Simulation summary

Ca2Rh3Si (space group R-3m) by r²SCAN → mean atomic volume 17.1 Å³ per atom
tetragonal AgSc2Ge2 (space group P4/mbm, no. 127), neutral scandium vacancy, scandium chemical potential at its upper limit by r²SCAN → defect formation energy 3.12 eV
tetragonal Al4PtTb2Si2 (space group I4/mmm, no. 139) by r²SCAN (remark: 4f levels left out) → calculated band gap 0.00 eV
monoclinic CrPSe3 (space group C2/m, no. 12) by r2SCAN+rVV10 → calculated band gap 0.18 eV
tetragonal Al2MnSi (space group P4_2/mnm, no. 136), (111) slab by r²SCAN (remark: on (111), C next to Al and Mn, H to Mn) → r2SCAN energy of CH4 fragments coadsorbed on neighboring sites -0.07 eV
triclinic GaSe2 (space group P-1, no. 2) by r²SCAN → mean atomic volume 27.3 Å³ per atom
Sr8Cu15InO16 (space group C2/m) by HSE06 → mean atomic volume 15.7 Å³ per atom
monoclinic Al2CuAgTe2Se2 (space group C2, no. 5), (11-1) slab by r2SCAN+rVV10 → surface energy 0.52 J m-2
hexagonal Mo3Zn2O8 (space group P6_3mc, no. 186), vanadium substituting for molybdenum by the study of a defect (r2SCAN, against HSE06's band edges) → formation energy of the defect with the Fermi level at mid-gap, under growth conditions that favour it 0.57 eV
monoclinic ScMnBi2O6 (space group C2/c, no. 15) by r2SCAN+U → mean atomic volume 13.1 Å³ per atom
BaMnB2O5 (space group P21/c) by r2SCAN+U → ΔEf -2.78 eV atom⁻¹
cubic CuRhZr2 (space group Fm-3m, no. 225) by r²SCAN → mean atomic volume 17.5 Å³ per atom